Computed values

compound & symmetry & system & theory & remark & result \\
\hline
cubic ZnTe & F-43m & Be_Zn at the (111) intrinsic stacking fault, charge 0 & DFT (r2SCAN) & - & net atomic charge of Be from Bader analysis, site nearest the fault plane 1.56 e; d_min(Be–X) at the site nearest the fault plane, X = any neighboring atom 2.498 Å; Q_Bader(Be), far from the fault 1.56 e; nearest-neighbor distance of Be far from the fault 2.497 Å; relaxation volume at a bulk-like site far from the fault plane -12.8 Å^3 \\
rhombohedral YOF & - & P interstitial & G0W0 from r2SCAN + r2SCAN relaxation energies & a lower state may be missing; an unsure finite-size correction; the host's gap may be too narrow; not converged with the cell's size; not checked against measurements & E(+3/+1) - E_VBM 4.02 eV \\
one Ru atom on a free-standing trigonal-prismatic (1H) WSe2 monolayer missing one Se atom from its upper face & - & - & rev-vdW-DF2 on r2SCAN+rVV10 geometries & not checked against measurements; from below, a trap on the path costs more to leave; assumes that the spin changes freely & crossing barrier from the upper face to the lower face, with the landed adatom as initial state 3.20 eV; Eb(bottom→top) through the sheet, referenced to the landing site 0.63 eV \\
a-TiSi2O6 & - & reaction Ti-O + H2O → Ti-OH + H-O of one molecule with one Ti-O bond, at one 2.18 Å bond picked for a low transition state and for a low product, with the attacked Ti bonded to 6 O, and the leaving O to 3 Ti at angles of 92° and 98° to the bond & r2SCAN on r2SCAN+rVV10 geometries & the same calculation in r2SCAN+rVV10 missed its lab check on reaction energies; a learned potential made the glass; other bonds change too; the search is unsure in glasses with a metal & reaction energy relative to the gas-phase molecule and the pristine glass (negative = exothermic) -1.42 eV \\
aqueous cleavage of the Si-H bond of Si(SiH3)(CH3)(OH)-H (a cluster model of silicon with carbon) by HF2⁻ & - & 3 further explicit waters, etchant at 1 mol/L, associative path & B3LYP-D4/C-PCM & this method missed its lab check & Gibbs free energy increase at 25 °C between the two points that define the ωB97M-V barrier 81.4 kJ/mol \\
film of HfO2 on nitrided-SiO2/Si(001) & - & O atom (bonded to 2 Si at 1.65 to 1.66 Å with an angle of 142°; 1.7 Å from the defect's centre; 0.1 Å into the amorphous SiO2 from the Si/SiO2 interface at the channel's upper face) at a Si dangling bond (backed by two Si and one O) (charge 0; spin moment 1 μB; 0.4 Å into the Si from the Si/SiO2 interface at the channel's upper face) in a stack & PBEsol ΔSCF on HSE06 geometries & atoms' shifts narrowly missed their lab check; one small model of the interface; the mean of any spin-split line & O 1s core-level shift (CLS) referenced to the same atom in the defect-free cell -0.08 eV \\
the gas-phase reaction HfCl4 + Si(O)(OSiH3)2 → Hf(OSiCl(OSiH3)2)Cl3 & - & second reactant: a molecular model of a silanone, which is an Si=O; surface modeled: silica & collision theory for hard spheres 5 Å across & not checked against measurements; no saddle was found, and the real rate may be far lower & log10 of an upper limit on the rate constant (cm³ molecule⁻¹ s⁻¹) at 100 °C in the high-pressure limit -9.6; log10 of an upper limit on the rate constant (cm³ molecule⁻¹ s⁻¹) at 200 °C in the high-pressure limit -9.6; log10 of an upper limit on the rate constant (cm³ molecule⁻¹ s⁻¹) at 300 °C in the high-pressure limit -9.6; log10 of an upper limit on the rate constant (cm³ molecule⁻¹ s⁻¹) at 400 °C in the high-pressure limit -9.5 \\
amorphous In-Ga-Zn-O (In:Ga:Zn = 5:1:3) & - & In atom (bonded to 6 O; 3.02 Å from the defect) at interstitial H (charge -1; as a hydroxyl; nearest metals Zn at 2.3 Å, Zn at 2.6 Å, Zn at 2.6 Å, In at 2.7 Å and Ga at 3.0 Å) & DFT (r2SCAN) & not checked against measurements; a learned potential made the glass; it may ionize in a larger cell; metals trap two of the electrons, and in HSE06 such forms are almost never as stable as charge +1; without the cell's charged background, about 0.2 eV higher per unit of positive charge; with the core hole its sign may differ & initial-state contribution to the In 1s binding energy shift from the average over In atoms in the defect-free film 0.14 eV; In 1s binding energy shift without final-state effects, relative to the same atom in the absence of the defect 0.29 eV \\